Computed values

crystal, space group, case, theory, remark, result
β-PbF2(111), -, "reaction Pb* + 2 F* + 2 Hhfac(g) → Pb vacancy + Pb(hfac)2(g) + 2 HF(g) at a top Pb atom (originally bonded to 7 F), 1.35 nm² cell", r2SCAN+rVV10, this method missed its lab check on which materials etch; the vacancy's form may be peculiar to r2SCAN+rVV10, overall reaction energy per atom removed 2.01 eV
gas-phase dissociative electron attachment e⁻ + ZrCpBr3 → ZrBr3⁻ + Cp, -, -, B2GP-PLYP-D3(BJ)//ωB97X-D3(BJ), not checked against measurements; a ground state's spin is unsure, thermochemical threshold energy at 0 K 3.08 eV
scandium aluminum nitride (ScAl7N8), Cm, "tungsten substituting for scandium, chemically ordered alloy", DFT (r2SCAN), -, "distance from the W atom to its nearest neighbour, N (charge +3) 1.86 Å; displacement of the W atom from the lattice site (charge +3) 0.01 Å; distance from the W atom to its nearest neighbour, N (charge +1) 1.97 Å; displacement of the W atom from the lattice site (charge +1) 0.13 Å"
the gas-phase dissociative ionization e⁻ + SnCl3I → SnCl3 + I⁺ + 2 e⁻, -, -, r2SCAN-D4//ωB97X-D3(BJ), not checked against measurements, thermochemical threshold energy at 0 K 12.71 eV
reaction of adsorbed cyclo[C(CHCH2)CHCHCHCHCH] with adsorbed O to adsorbed cyclo[C(CHCH)CHCHCHCHCH] and OH on Ru(10-15), -, -, harmonic transition-state theory on rev-vdW-DF2, this method missed its lab check on barriers, "log10 of the forward rate constant in s⁻¹ (200 °C, per site at unit coverages) -2.6; log10 of the forward rate constant in s⁻¹ (300 °C, per site at unit coverages) 0.0; log10 of the forward rate constant in s⁻¹ (400 °C, per site at unit coverages) 1.9; log10 of the backward rate constant in s⁻¹ (300 °C, per site at unit coverages) 2.0"
monoclinic HfO2, P21/c, "hydrogen at an interstitial site paired with titanium substituting for hafnium, charge +1, atom: O with 1 H at 0.98 Å, 1 Ti at 2.13 Å and 2 Hf at 2.21 to 2.27 Å, 1.0 Å from the defect", HSE06 ΔSCF on r2SCAN geometries, such values missed their lab check, core-level O 1s binding-energy shift (relative to the same site in the perfect crystal) 2.31 eV; core-level O 1s binding-energy shift (relative to the mean over O's sites in the perfect crystal) 2.05 eV
Si-terminated (001) surface of MnP-type NiSi with one F adatom per supercell, -, "as-cut d12 = 0.59 Å, second layer (Ni), 103 Å² surface cell", DFT (r2SCAN), not checked against measurements; the bare face reconstructs in this cell, fraction of reflected electrons that keep their in-plane wavevector 0.72; fraction of electrons reflected into another band 0.30
amorphous Si3N4 with 4.3 NH2 and 4.3 NH per nm², -, "reaction Mo(CO)6 → MoC6O6(NH2)* (in which the surface's Si-N bond parts, with what it took from the surface in brackets) at a full inhibitor layer of HCOOH (bound by HCOOH + NH2* → CHO2* + NH3; 4.3 per nm²), less one molecule per cell,, 1.16 nm² cell", rev-vdW-DF2//r2SCAN+rVV10, not checked against measurements; its edge-sharing tetrahedra may be unusually reactive; one patch of a glass that a learned potential made; the slab has a lower form, reaction energy (from the separated reactants to the adsorbed products) -0.61 eV
gas-phase dissociation SnH(OMe)2 → Sn(OMe)2 + H, -, -, PBE0-D3(BJ)//ωB97X-D3(BJ), not checked against measurements, bond dissociation energy at 0 K 0.92 eV
zincite (ZnO), -, "zinc vacancy paired with copper substituting for zinc, charge 0, spin 3/2, about C1 symmetry, nucleus: Zn with 4 O at 1.94 to 2.01 Å, 4.57 Å from the atom with the most spin", DD-PBE0 on HSE06 geometries, sensitive to the k-mesh; the isotropic part lacks core polarization, isotropic ⁶⁷Zn hyperfine coupling a -6.37 MHz; axial ⁶⁷Zn hyperfine coupling b (A∥ = a + 2b) -0.60 MHz
the reaction SiH2CH3* → SiHCH3* + H* on Sc/Si-terminated ScSi(010) (axes c < a < b), -, -, r2SCAN+rVV10//rev-vdW-DF2, not checked against measurements; the program warned about an electronic state, reaction energy (each species adsorbed separately) -0.11 eV
(0001)-oriented wurtzite Al0.67Sc0.33N between short-circuited titanium-terminated TiN(111) electrodes, -, "8 cation planes thick, ordered alloy with zigzag chains of the rarer cation, rock-salt TiN strained to fit the film, abrupt single-domain model, with 1/3 N removed for each outermost cation at its top interface, polarized toward the top interface", PBEsol on r2SCAN+rVV10 geometries, the same calculation in HSE06 missed its lab check; the electrode is strained by up to 5.6%, electron barrier (interface that the polarization points away from) 0.47 eV; electron barrier (interface that the polarization points toward) 0.40 eV; hole barrier (interface that the polarization points away from) 2.33 eV; hole barrier (interface that the polarization points toward) 2.40 eV
ζ-Nb2O5, -, sodium at an interstitial site, r2SCAN with HSE06 band edges, a lower state may be missing; such peaks were too low in GaN, emission peak if radiative (hole capture at charge 0) 3.15 eV
interstitial Cu in amorphous In2O3, -, EF − E_VBM = Eg/2, HSE06 on r2SCAN geometries, not checked against measurements; a learned potential made the glass, most stable charge state 2 e
amorphous InGaZnO4 quenched at 270 K/ps, -, "O atom (bonded to 4 In at 2.07 to 2.28 Å), pristine structure from quench run 7", LAK on r2SCAN geometries, such values missed their lab check; a learned potential made the glass, quadrupole coupling C_Q of ¹⁷O 2.58 MHz
nickel silicide (NiSi2), Fm-3m, "self-supporting film (orientation (111), thickness 1.24 nm), conduction along [10-1] at 300 K, slab of 12 atomic layers cleaved to leave Si 0.78 Å above the underlying Ni plane on each face, ordered array of 8 Cl adatoms per nm² on the upper face", DFT (r2SCAN), not checked against measurements, ballistic conductance per width (Fermi level shifted by -0.2 eV) 7.63 G₀/nm; ballistic conductance per width (Fermi level shifted by -0.1 eV) 7.34 G₀/nm; ballistic conductance per width (Fermi level shifted by +0.1 eV) 7.40 G₀/nm; ballistic conductance per width (Fermi level shifted by +0.2 eV) 8.47 G₀/nm
4H-SiC, P63mc, "silicon vacancy paired with arsenic substituting for silicon, 4H polytype, charge -1, spin 1, on the quasi-cubic site of Si and the quasi-cubic site of Si, about C1 symmetry, nucleus: Si with 4 C at 1.83 to 1.90 Å, 1.83 Å from the atom with the most spin, the lower in isotropic coupling's size of 2 such", hybrid DFT (HSE06), -, net spin on the atom (in its Voronoi cell) 0.005 electrons; net s spin on the atom (in its PAW sphere) -0.004 electrons; net p spin on the atom (in its PAW sphere) -0.008 electrons; net d spin on the atom (in its PAW sphere) 0.010 electrons
"SiO2(101) (α-cristobalite, single SiOH: 4.9 nm⁻²)", -, "C atom (in C12H15HfO; bonded to H, 2 C and Hf; one of 8 alike) of the adsorbed product of the step O-Hf(MeCp)2(OMe)* + H2O + H2O → O-Hf(MeCp)2(OH)* + MeOH + H2O (earlier: Hf(MeCp)2Me(OMe) binds at O-H and loses Me as CH4), 0.61 nm⁻² coverage", r2SCAN ΔSCF on r2SCAN+rVV10 geometries, not checked against measurements; the product may have lower forms, "core-level C 1s binding-energy shift (relative to C bonded to H, 2 C and Hf in gaseous Hf(MeCp)2Me(OMe), 1.42, 1.42 and 2.50 Å from its heavy neighbours) 0.47 eV; initial-state part of the C 1s shift (relative to C bonded to H, 2 C and Hf in gaseous Hf(MeCp)2Me(OMe), 1.42, 1.42 and 2.50 Å from its heavy neighbours) 0.99 eV; final-state (screening) part of the C 1s shift (relative to C bonded to H, 2 C and Hf in gaseous Hf(MeCp)2Me(OMe), 1.42, 1.42 and 2.50 Å from its heavy neighbours) -0.52 eV"
H_i point defect near the interface of a-HfO2 on a-InGa3Zn2O8, -, "host a-InGa3Zn2O8, depth from interface 2: 3.3 Å, bonded neighbors: 1 O at q = +1, 1 O at q = -1", hybrid DFT (HSE06), one site in one model; shallow levels aren't counted; includes a wider rearrangement of the stack; its depth differs with its charge, stable charge across the gap of amorphous InGa3Zn2O8 1 e
reaction Rh(acac)(cod)* + O* → Rh(CH3C(O)CHC(CH2)O)(cod)* + OH* on Rh(211), -, "acac: acetylacetonate, cod: 1,5-cyclooctadiene", r2SCAN+rVV10//rev-vdW-DF2, the same calculation in rev-vdW-DF2 missed its lab check; the slab's lower magnetic state isn't used, activation barrier from the separately adsorbed reactants 1.00 eV
the reaction Ir(Me-amd)(CO)2* → Ir(Me-amd)(CO)* + CO* on Ir(111), -, "Me-amd: N,N'-dimethylacetamidinate", r2SCAN+rVV10//rev-vdW-DF2, the same calculation in rev-vdW-DF2 missed its lab check; the top lies below the separated reactants or products, activation barrier from the adsorbed reactant -0.04 eV; energy of the transition state relative to the gas-phase reactant -4.00 eV
protonolysis channel of the gas-phase IrF6 + CH3CH(CH3)OH reaction leading to Ir(CH3CH(CH3)O)F5 + HF, -, -, ωB97M-V//ωB97X-D3(BJ), this method missed its lab check on activation energies; strong spin-orbit coupling is left out, "activation enthalpy at 298 K (from separated reactants, quartet path) 70.6 kJ/mol"
anatase TiO2 supercell of 8 formula units with 2 Ti replaced by Al and 1 O vacancy, -, "lowest arrangement found, (101) film at -2% biaxial strain, space group P1, the ideal anatase cell's axes", DFT (LDA), the same calculation in r2SCAN+rVV10 missed its lab check; the anatase cell is partly reconstructed; functionals give different space groups; for one orientation of the dopants; r2SCAN+rVV10 missed a lab check of how strain shifts anatase's soft mode, soft-mode frequency along a 583 cm-1; soft-mode frequency along b 129 cm-1; soft-mode frequency along c 349 cm-1; soft-mode share of the ionic permittivity along a 0.18; soft-mode share of the ionic permittivity along b 0.11; soft-mode share of the ionic permittivity along c 0.14
bcc Nb, -, "diffusion of interstitial boron, path: the lowest for long-range travel", DFT (r2SCAN), an unconfirmed saddle; the same calculation in PBEsol missed its lab check, lowest principal value of the saddle's elastic dipole less the ground state's orientation average (positive if it expands the crystal) -6.9 eV; middle principal value of the saddle's elastic dipole less the ground state's orientation average (positive if it expands the crystal) 4.0 eV; highest principal value of the saddle's elastic dipole less the ground state's orientation average (positive if it expands the crystal) 4.0 eV
[Ni(C3H2O4)(H2O)4] dissolved in water, -, "octahedral, triplet, ligand bound by 2 carboxyl O; ligand, in any protonation state: malonate", ωB97M-V/SMD//B3LYP-D4 with no outer waters, -, intrinsic atomic orbital charge on Ni 1.39 e; intrinsic atomic orbital charge on the malonate ligand -1.73 e; mean intrinsic atomic orbital charge per water ligand 0.08 e; intrinsic atomic orbital charge on the most positive H 0.432 e; spin population on Ni 1.77
intermediate species in the vapor-phase ligand exchange of CuCl with AlH(CH3)2 producing CuH and Al(CH3)2Cl, -, "singlet state, old and new bonds both present", ωB97M-V//ωB97X-D3(BJ), not checked against measurements, enthalpy at 298 K relative to the separated reactants -182.7 kJ/mol
the gas-phase dissociation Mo(NtBu)2(NMe2)2 → Mo(NtBu)2(NMe2) + NMe2, -, -, r2SCAN-D4//ωB97X-D3(BJ), not checked against measurements, bond dissociation energy at 0 K 3.06 eV
"initially bare Cu(111), after adsorbing 6.1 N per nm²", -, 0.66 nm² cell, rev-vdW-DF2//r2SCAN+rVV10, "a rebuilt layer, which a real surface needn't reach; r2SCAN+rVV10 missed its lab check on level shifts", work function 5.04 eV; change in work function from the unmodified surface -0.02 eV
N on O's site in amorphous In-Zn oxide (In:Zn = 1:1), -, "at an O site originally bonded to Zn at 1.97 Å, In at 2.17 Å, In at 2.17 Å, In at 2.22 Å", DFT (r2SCAN), "a learned potential made the glass; not checked against measurements, and a related check on crystals missed; the RPA puts such levels lower in energy; one site in one model; in a larger cell the conduction band may take its electrons", transition level below conduction band (+1/-1) 0.41 eV
β-ZrF4 (100) facet, -, "reaction Zr(NH2)* + 3 F* → Zr vacancy + ZrF3(NH2)(g) at a top Zr atom (originally bonded to 6 F), A = 1.54 nm² per surface cell", HSE06-D3(BJ)//r2SCAN+rVV10, not checked against measurements, desorption energy of the etch product 3.50 eV
pristine β-Ga2O3(010), -, "reaction Ga* + Hacnac(g) → Ga(acnac)* + H* (on O) (acnac = 4-iminopent-2-en-2-olate) at a top Ga atom (originally bonded to 3 O), A = 1.37 nm² per surface cell", RPBE//r2SCAN+rVV10, "not checked against measurements; the surface is metastable, as it has a lower form", reaction energy of the ligand's uptake -1.67 eV
the aqueous cleavage of the Sn-O bond of Sn(OH)3-OSn(OH)3 (a cluster model of SnO2) by OH⁻, -, "4 further explicit waters, etchant at 1 mol/L, hydrolysis", PBE0-D3(BJ)/SMD//B3LYP-D4, "this method missed its lab check; the change with temperature is unreliable; the metal has fewer neighbors than in many solids, so may react far more easily than its film; the metal may hold too few waters; ωB97M-V's barriers on metals are below measured ones; forms with a further bridge, which can be much lower, were left out", "log10 of the Eyring rate per bond in s⁻¹ (80 °C, 1 mol/L of etchant) 6.8"